Computed values

(101)-oriented tetragonal LaRu2P2 surface (space group I4/mmm, No. 139), 11.4 Å slab / GGA-PBE / density of states within about 0.2 eV of the Fermi level 0.696 states/eV per atom
monoclinic Sn3Te2 (space group P21/m, No. 11) / GGA-PBEsol / density of states within about 0.2 eV of the Fermi level 0.360 states/eV per atom
hexagonal hafnium nitride (HfN) (space group P63mc, No. 186), (11-20) slab, 8.6 Å slab / rev-vdW-DF2 / density of states within about 0.2 eV of the Fermi level 0.328 states/eV per atom
(0001)-oriented corundum-type titanium(III) oxide surface, 9.3 Å slab / GGA-PBE / density of states within about 0.2 eV of the Fermi level 1.017 states/eV per atom